According to harmonic transition-state theory on optB88-vdW//rev-vdW-DF2, CC(O)CHC(C)O* → CC(O)CHCO* + C* on Mo(111) (remark: the same calculation in rev-vdW-DF2 missed its lab check on barriers) has a log10 kf(200 °C) in s⁻¹ of 3.1, a log10 kf(300 °C) in s⁻¹ of 5.0, a log10 kf(400 °C) in s⁻¹ of 6.3 and a log10 kb (s⁻¹ per site, unit coverages) at 300 °C of 2.5. At the DFT (r2SCAN) level, H at the Cu(111)/Ta2N(0001) coincidence interface (trigonal Ta2N, Ta-terminated) (energetically preferred site, 0.72 nm² of interface per solute atom, 13:9 surface cells matched at 13.9°, mismatch strain of -1.2% and -1.2% taken up by Ta2N) (remark: an idealized interface, with no sites tried inside the Ta2N) shows a r_min(H–Cu) measured from the solute of 1.86 Å, a r_min(H–Ta) measured from the solute of 1.94 Å, a Bader charge of the H solute of -0.62 e and a H solute Voronoi volume of 9.1 Å^3. According to DFT (r2SCAN), interstitial Au in monoclinic HfO2 in P21/c (charge +1) has an O Bader charge (one atom, 2.8 Å from the defect center) of -1.35 e, a Hf Bader charge (one atom, 3.0 Å from the defect center) of 2.64 e, an O Bader charge (one atom, 3.1 Å from the defect center) of -1.36 e, a Hf Bader charge (one atom, 3.1 Å from the defect center) of 2.65 e, an O Bader charge (one atom, 3.2 Å from the defect center) of -1.30 e and an O Bader charge (one atom, 4.3 Å from the defect center) of -1.33 e. According to PBEsol + SOC + Landauer transport, the Σ15 (5-12)[11-2] symmetric tilt grain boundary in fcc Ir (remark: the same calculation in r2SCAN missed its lab check) has an ASR (area-specific resistance) of 0.547 fΩ m², an average electron reflection coefficient of 51.6 % and a Landauer conductance divided by cross-sectional area of 0.9422 ×10¹⁵ S/m². According to LAK ΔSCF on r²SCAN geometries, an In atom (with a share of the trapped electrons; neighbours O at 2.16, 2.27, 2.35 and 2.45 Å; nearest metal In at 2.91 Å; 2.9 Å from the defect) at interstitial H (charge -1; as a hydroxyl; nearest metals Zn at 2.4 Å, Ga at 2.9 Å, In at 2.9 Å, In at 2.9 Å and In at 3.0 Å) in amorphous In-Ga-Zn oxide (In:Ga:Zn = 2:1:1) (remark: not checked against measurements; a learned potential made the glass; it may ionize in a larger cell; metals trap two of the electrons, and in HSE06 such forms are almost never as stable as charge +1; without the cell's charged background, about 0.2 eV higher per unit of positive charge) has a ΔEB(In 3d) with respect to the pristine-film In average of -0.28 eV. According to DFT-PBEsol, off-center C on the Mo site in Mo5Si3 in I4/mcm, no. 140 (the 16k Mo site) (remark: not checked against measurements) has a defect formation energy relative to the lowest-energy C site at the Mo-rich limit where a native defect becomes spontaneous of 2.65 eV, a defect formation energy relative to the lowest-energy C site at the Si-rich limit where a native defect becomes spontaneous of 0.83 eV and an E_f − E_f,min for C sites at mid-range chemical potentials of 1.34 eV. According to DFT (r2SCAN), an O atom (bonded to 1 In and 2 Ga; 2.97 Å from the defect) at an O vacancy holding two H (charge +2; as one H on metal and a hydroxyl; the missing O was bonded to 2 In, 1 Ga and 1 Zn; nearest metals Ga at 1.7 Å, In at 2.2 Å, Zn at 2.6 Å, In at 2.7 Å and Ga at 3.7 Å) in amorphous In-Ga-Zn oxide (In:Ga:Zn = 1:3:2) (remark: not checked against measurements; a learned potential made the glass; without the cell's charged background, about 0.2 eV higher per unit of positive charge; with the core hole its sign may differ) has an O 1s binding energy shift in the initial-state approximation, relative to the O mean in the pristine film of 0.22 eV and an O 1s binding energy shift in the initial-state approximation, relative to the same atom without the defect of 0.05 eV. At the transition-state theory on HSE06-D3(BJ)//r²SCAN+rVV10 level, the etch step (*Ge)(*GeH)(*Si)SiH + HCl(g) → (*GeH)(*Si)SiHCl + *GeH (HCl breaking the Si-Ge back bond) on (100)-oriented Si0.5Ge0.5 with a 2×1 surface whose dimer atoms each carry one H (Si site with initial bond lengths Si–H 1.49 Å, Si–Si 2.36 Å, Si–Ge 2.40 and 2.45 Å, cleavage of the 2.40 Å bond, 1.22 nm² surface cell) (remark: r2SCAN+rVV10 missed its lab check on barriers; a lower path may exist; one random arrangement of the alloy) shows a common logarithm of the rate in s⁻¹ per empty site for crossing the barrier from the gas at 1 Torr and 25 °C of -16.9, a common logarithm of the rate in s⁻¹ per empty site for crossing the barrier from the gas at 1 Torr and 250 °C of -8.3, a common logarithm of the rate in s⁻¹ per empty site for crossing the barrier from the gas at 1 Torr and 600 °C of -3.6, a log10 of the rate constant in s⁻¹ for reaction from the adsorbed state at 25 °C of -11.7 and a log10 of the rate constant in s⁻¹ for reaction from the adsorbed state at 250 °C of -1.5. According to ωB97M-V/SMD//B3LYP-D4, the Si(NH2)2F-NHSiH3 + HF reaction in water (Si–N bond breaking, silicon nitride cluster model) (no further explicit waters, etchant at 1 mol/L, associative path) (remark: this method missed its lab check) has an electronic energy ΔE of the prereaction complex referenced to the free reactants of -44.7 kJ/mol, a relative electronic energy of TS1 (Si–F formation and H transfer, separated reactants set to zero) of 8.7 kJ/mol, an E_elec rel. to isolated reactants (INT, adduct) of -91.3 kJ/mol, an electronic energy change from the isolated reactants to transition state 2 (Si-N bond dissociation) of -77.3 kJ/mol and an electronic energy of the post-reactive complex measured from the reactants at infinite separation of -84.8 kJ/mol. At the HSE06-D3(BJ)//r²SCAN+rVV10 with a ωB97M-V cluster correction level, the etch step (*N)2SiF2 + HF(g) → (*N)SiF3 + *NH (HF breaking the Si-N back bond; once the site has reacted with 1 HF) on amorphous Si3N4 with 4.3 NH2 and 4.3 NH per nm² (at the Si that starts bonded to F at 1.59, F at 1.61, N at 1.73 and N at 1.75 Å, whose 1.73 Å bond breaks, 1.16 nm² cell) (remark: r2SCAN+rVV10 missed its lab check on barriers; its edge-sharing tetrahedra may be unusually reactive; one patch of a glass that a learned potential made; one site of one small amorphous model; the surface is metastable, as it has a lower form) shows an intrinsic activation barrier (referenced to the adsorbed reactants) of 1.29 eV, an ETS (relative to separated reactants) of 0.91 eV and a reverse barrier height of 1.04 eV. According to ωB97M-V without VV10//ωB97X-D3(BJ), gaseous Hf(NHMe)4 (name: tetrakis(methylamido)hafnium) has a magnitude of the dipole moment of 0.45 D. At the ωB97X-D3(BJ) level, gaseous CdF2⁻ (doublet, anion of: cadmium difluoride) shows a Hirshfeld charge of the cadmium atom of 0.09 e, a charge on each fluorine atom by Hirshfeld partitioning of -0.55 e, a spin population (Hirshfeld) of the cadmium atom of 0.85 and an unpaired spin population on each fluorine from Hirshfeld analysis of 0.08. At the r²SCAN-D4//ωB97X-D3(BJ) level, the gas-phase dissociative ionization e⁻ + CMe → C⁺ + CH3 + 2 e⁻ (remark: not checked against measurements) shows a thermochemical threshold Eth(0 K) of 15.31 eV. According to HSE06 ΔSCF on r²SCAN+rVV10 geometries, a Cl atom (in Cl3Hf; bonded to Hf) of the adsorbed product of the step HfCl4 → HfCl3* + Cl* on bare hexagonal La2O3(0001) (coverage 0.83 per nm²) (remark: not checked against measurements; the product may have lower forms; a little less sure, as it converged slowly) has a Cl 2p3/2 core-level shift (CLS) from the line of Cl bound to Hf in gas-phase HfCl4 of -3.36 eV. According to DFT-PBEsol, monoclinic Hf0.5Zr0.5O2 (P21/c) alloyed with Al and P at 9.38% and 9.38% of the metal sites, respectively (fully relaxed, single Hf13Zr13Al3P3O64 SQS) (remark: not checked against measurements) has an average high-frequency dielectric constant ε∞ of 4.77. At the optB88-vdW//rev-vdW-DF2 level, IrCl(CO)2* → Ir(CO)2* + Cl* on Al/Ir-terminated IrAl(110) (remark: this method puts whole depositions too far uphill) shows a reaction energy with each species adsorbed separately of -0.42 eV.